Calculated properties

| crystal | space group | theory | remark | electron effective mass [m_e] |
|---|---|---|---|---|
| AcLu3O4Se2 | Cm | r2SCAN | - | 0.49 |
| Mg2ZrO4 | Imma | r2SCAN | - | 1.21 |
| Tl2Sn2S3 | C2/m | r2SCAN | doubtful | 0.24 |
| IrAlS | Pmn21 | mBJ | - | 0.70 |
| NaLiPdF6 | P312 | PBEsol | doubtful | 4.56 |
| Be4CdHgS6 | P3m1 | LDA | - | 0.33 |
| CaCdO2 | R-3m | LDA | - | 0.30 |
| AgLaSe4Sr2 | P2/m | r2SCAN | - | 0.51 |
| CsLiTe | P4/nmm | PBEsol | doubtful | 0.69 |
| Y2GeO5 | Cmc21 | SG4 | - | 0.52 |
| InN2Sc | Pmmn | PBEsol | - | 0.83 |
| Al6As2PSb3 | P3m1 | r2SCAN+D4 | - | 0.18 |
| Li2S4SiZn | Pmn21 | r2SCAN+D4 | - | 0.31 |
| Al7As3P2Sb2 | R3m | r2SCAN | - | 0.34 |
| S2TeZn3 | I-4m2 | r2SCAN | - | 0.17 |
| Al2BaSe6Si | P1 | SOGGA11 | - | 0.46 |
| F3Li2Na | Immm | HSE06 | - | 0.68 |
| PtSSe5Sn2 | Cm | OFR2 | doubtful | 0.50 |
| AsBrO | P4/nmm | LDA | - | 0.22 |
| CaI6Sr2 | P-62m | r2SCAN+D3(BJ)-ATM | - | 0.47 |
| CaCdBr2 | R-3m | WC | - | 0.53 |
| Ge3S2Sn2Te3 | Cm | PBEsol | doubtful | 0.13 |
| In2Ga2P3Sb | Cmm2 | MS1 | - | 0.06 |
| Br6HfK2 | C2/m | HSE06 | doubtful | 1.65 |